Ge(111):F with one F per top Ge, etch step Br2(g) → Br (on a further Ge) + Br (on the site's own Ge), with the surface's Ge-Ge and Ge-Ge (the named bond) parted (the first reaction of Br2 near the Ge-Ge back bond of (*Ge)2GeF2; once the site has reacted with 1 F2), 1.25 nm² surface cell / r2SCAN+rVV10 (remark: an adsorbed atom starts beneath the surface) / Br-Br distance at the transition state (a bond that the reaction breaks): 2.60 Å / lower bound on the transition state's imaginary frequency: 57 cm-1